Simulation summary

rhombohedral Ti3Pd2Al2 in R-3m, No. 166, neutral missing Al atom, 28-atom cell; DFT (r2SCAN) (remark: doubtful); average outward breathing displacement of the defect's nearest neighbours: -0.197 Å; maximum atomic displacement in the host lattice: 1.380 Å
tetragonal TaNbO4 in I41, No. 80, neutral missing O atom (site 4 of 4), 24-atom cell; hybrid DFT (HSE06); average outward breathing displacement of the defect's nearest neighbours: -0.112 Å; maximum atomic displacement in the host lattice: 0.334 Å
orthorhombic Ba2AuZn3 in Fmmm, No. 69, neutral missing Ba atom (next to 4 Au and 8 Zn), 36-atom cell; DFT (r2SCAN); average outward breathing displacement of the defect's nearest neighbours: -0.028 Å; maximum atomic displacement in the host lattice: 0.077 Å
rhombohedral W4Mo3 in R3m, No. 160, neutral missing W atom (next to 5 Mo and 3 W), 28-atom cell; DFT (r2SCAN); average outward breathing displacement of the defect's nearest neighbours: -0.009 Å; maximum atomic displacement in the host lattice: 0.034 Å